With DFT-r2SCAN, we obtain for CrB2 (space group I41/amd) a calculated energy gap of 0.00 eV. In experiments on CrB2 (P6/mmm), the band gap is 0 eV (a metal, no gap).

Calculations on Li3Mn2(CO3)3F (space group Cc) with r2SCAN+U yield a calculated energy gap of 4.83 eV.

Calculations on Zn₂WO₄ (space group C222₁) with r2SCAN+U yield a calculated energy gap of 1.85 eV.

Calculations on Co2SbTe (space group P-6m2) with DFT-r2SCAN yield a calculated energy gap of 0.00 eV.